First-principles data

Calculations on RbSeF₅ (space group Pnma) with r2SCAN yield an rms vibrational amplitude of Rb in the a direction at 298 K of 0.185 angstrom, an rms displacement of Rb along the b axis at 298 K of 0.171 angstrom, a root-mean-square displacement of rubidium along the c axis at 298 K of 0.165 angstrom, an rms vibrational amplitude of Se in the a direction at 298 K of 0.149 angstrom, an rms displacement of Se along the b axis at 298 K of 0.148 angstrom and a root-mean-square displacement of selenium along the c axis at 298 K of 0.141 angstrom.
With r2SCAN+U, we obtain for Ba₂Co(SeO₃)₂Cl₂ (space group Pnnm) an rms vibrational amplitude of Ba in the a direction at 298 K of 0.095 angstrom, an rms displacement of Ba along the b axis at 298 K of 0.111 angstrom, a root-mean-square displacement of barium along the c axis at 298 K of 0.103 angstrom, an rms vibrational amplitude of Co in the a direction at 298 K of 0.107 angstrom, an rms displacement of Co along the b axis at 298 K of 0.097 angstrom and a root-mean-square displacement of cobalt along the c axis at 298 K of 0.079 angstrom.
With r2SCAN+U, we obtain for VSb₃(PO₄)₆ (space group P1) an rms vibrational amplitude of V in the a direction at 298 K of 0.068 angstrom, an rms displacement of V along the b axis at 298 K of 0.068 angstrom, a root-mean-square displacement of vanadium along the c axis at 298 K of 0.067 angstrom, an rms vibrational amplitude of Sb in the a direction at 298 K of 0.061 angstrom, an rms displacement of Sb along the b axis at 298 K of 0.061 angstrom and a root-mean-square displacement of antimony along the c axis at 298 K of 0.062 angstrom.
Calculations on Ti2Nb2C3 (space group C2/m) with r2SCAN yield an rms vibrational amplitude of C in the a direction at 298 K of 0.061 angstrom, an rms displacement of C along the b axis at 298 K of 0.058 angstrom and a root-mean-square displacement of carbon along the c axis at 298 K of 0.060 angstrom.